First-principles data

HSE06 ΔSCF on r²SCAN+rVV10 geometries predicts that an O atom (bonded to H and C, and to Ti of the surface) of intact adsorbed EtOH on clean anatase TiO$_2$(101) surface (coverage 0.86 per nm²) (remark: not checked against measurements) has an O 1s chemical shift relative to O bonded to H and C in ethanol vapour of 0.16 eV. HSE06 ΔSCF on r²SCAN geometries gives an O atom (neighbours Ga at 1.85 Å (which has 4 O), Ga at 2.00 Å (6 O), Zn at 2.04 Å (4 O), Zn at 2.18 Å (3 O); 2.87 Å from the defect) at an O vacancy (charge 0; the missing O was bonded to 1 Ga and 2 Zn; nearest metals Zn at 1.4 Å, Ga at 1.7 Å, Zn at 1.9 Å, Ga at 3.1 Å and Ga at 3.4 Å) in amorphous Ga-Zn oxide (Ga:Zn = 1:1) (remark: not checked against measurements; a learned potential made the glass) an O 1s core-level binding energy shift relative to the O average in the defect-free film of 0.14 eV. PBEsol ΔSCF on r²SCAN geometries gives a defect pair of Ca on the Y site and F on the O site in C-type yttria (charge 0, on the Y site with 6 O at 2.28 Å, atom: O with 3 Y at 2.22 to 2.30 Å and 1 Ca at 2.35 Å, 2.3 Å from the defect) (remark: such values missed their lab check) a binding-energy shift of the O 1s photoemission peak from its position in the defect-free material of -0.28 eV. HSE06 ΔSCF on r²SCAN geometries gives an O atom (neighbours In at 2.09 Å (which has 5 O), In at 2.12 Å (5 O), Ga at 2.16 Å (5 O), In at 2.21 Å (5 O); 2.86 Å from the defect) at interstitial H (charge -1; as H on metal; nearest metals In at 2.0 Å, In at 2.0 Å, Ga at 3.0 Å, Ga at 3.2 Å and In at 3.5 Å) in amorphous indium-gallium oxide (2:1 In:Ga) (remark: not checked against measurements; a learned potential made the glass; usually not the lowest form at this charge; includes a lasting rearrangement of the glass; without the cell's charged background, about 0.2 eV higher per unit of positive charge) an O 1s core-level binding energy shift relative to the O average in the defect-free film of 0.27 eV. r²SCAN ΔSCF on HSE06 geometries gives an O atom (bonded to 1 Si at 1.67 Å and 2 Hf at 2.12 to 2.31 Å; 5.3 Å from the defect's centre; 0.5 Å into the monoclinic HfO2 from the interface) at an O vacancy (charge 0; 1.9 Å into the amorphous SiO2 from the interface) in a stack of m-phase HfO$_2$(001) on an amorphous SiO$_2$ layer (remark: atoms' shifts narrowly missed their lab check; one small model of the interface) a shift in the oxygen 1s binding energy from its average in the interior of the monoclinic HfO$_2$ in the structure without the defect of 0.98 eV. HSE06 ΔSCF predicts that an O atom (bonded to 2 Ga at 1.88 to 2.06 Å, 1 In at 2.22 Å and 1 Zn at 2.29 Å; 4.7 Å from the defect's centre; 1.6 Å into the amorphous InGaZnO4 from the interface) at a Ga vacancy with added 2 H (charge -1; 4.0 Å into the amorphous InGaZnO4 from the interface) in a stack of a-HfO$_2$ on a-InGaZnO$_4$ (remark: atoms' shifts narrowly missed their lab check; one small model of the interface; includes a wider rearrangement of the stack; the passivant doesn't stay bonded at the defect) has an O 1s CLS vs. mean BE inside defect-free a-InGaZnO$_4$ of -0.09 eV. HSE06 ΔSCF gives an O atom (bonded to 2 Si at 1.65 Å with an angle of 149°; 3.5 Å from the defect's centre; 0.2 Å into the Si from the interface) at an O vacancy (charge 0; 2.8 Å into the amorphous Al2O3 from the interface) in a stack of Al2O3 on Si(001) (remark: atoms' shifts narrowly missed their lab check; one small model of the interface) an O 1s CLS vs. the same atom with the defect absent of -0.08 eV. HSE06 ΔSCF on r²SCAN+rVV10 geometries gives an O atom (in C2H7O2Si; bonded to H and Si; donating an H bond to O) of the adsorbed product of the step O-SiMe(OMe)2* + H2O → O-SiMe(OH)(OMe)* + MeOH (earlier: SiMe(OMe)3 binds at O-H and loses OMe as MeOH) on amorphous SiO$_2$ with 4.1 OH groups/nm² (coverage 0.69 per nm²) (remark: not checked against measurements; one small patch, and a learned potential made the glass; the surface is metastable, as it has a lower form; the product may have lower forms) a ΔE$_B$(O 1s) relative to O bound to 2 H in H$_2$O(g) of -2.00 eV. LAK ΔSCF on r²SCAN geometries predicts that an O atom (neighbours Zn at 1.96 Å (which has 4 O), In at 2.10 Å (6 O), Zn at 2.14 Å (4 O), In at 2.20 Å (5 O)) in InGaZnO$_4$ (amorphous, quench rate = 3 K/ps) (defect-free, quenched sample 6) (remark: not checked against measurements; a learned potential made the glass) has an O 1s core-level binding energy shift relative to the O average in the defect-free film of -0.60 eV. HSE06 ΔSCF gives an O atom (bonded to 1 H at 0.97 Å, 1 Si at 1.69 Å and 1 In at 2.25 Å; bonded to the added H; 0.8 Å into the amorphous SiO2 from the interface) at N on O's site with added H (charge +5; spin moment 1 μB; 0.9 Å into the amorphous InGaZnO4 from the interface) in a stack of atomistic model 2 of the all-amorphous SiO$_2$-on-InGaZnO$_4$ stack (remark: atoms' shifts narrowly missed their lab check; one small model of the interface; the mean of any spin-split line; includes a wider rearrangement of the stack; an unsure alignment; atoms move off their sites) an O 1s CLS vs. the same atom with the defect absent of 3.39 eV. HSE06 ΔSCF on r²SCAN geometries predicts that an O atom (neighbours Ga at 1.88 Å (which has 5 O), In at 2.04 Å (5 O), In at 2.18 Å (4 O); 3.87 Å from the defect) at an O vacancy with one H 3.1 Å away (charge -1; as H on metal; the missing O was bonded to 1 In, 1 Ga and 2 Zn; the metals nearest to the vacant site are In at 1.7 Å, In at 2.1 Å, Zn at 2.2 Å, Ga at 2.7 Å and Zn at 3.2 Å) in amorphous InGaZnO_x (In/Ga/Zn molar ratio 1/1/2) (remark: not checked against measurements; a learned potential made the glass; metals trap two of the electrons, and in HSE06 such forms are almost never as stable as charge +1; includes a lasting rearrangement of the glass; without the cell's charged background, about 0.2 eV higher per unit of positive charge) has an O 1s core-level binding energy shift relative to the O average in the defect-free film of -0.45 eV. HSE06 ΔSCF on r²SCAN geometries gives the O atom (of those within 4 Å) whose 1s level changes most at interstitial H (charge -1) in amorphous In-Ga-Zn oxide (In:Ga:Zn = 2:3:1) (remark: not checked against measurements; a learned potential made the glass; without the cell's charged background, about 0.2 eV higher per unit of positive charge; some sites aren't minima in HSE06; some sites include a lasting rearrangement of the glass; most sites probably have a lower form) a mean O 1s core-level binding-energy shift over the 3 sites bonded to 1 In, 1 Ga and 1 Zn (relative to the O mean in the defect-free film) of -0.64 eV.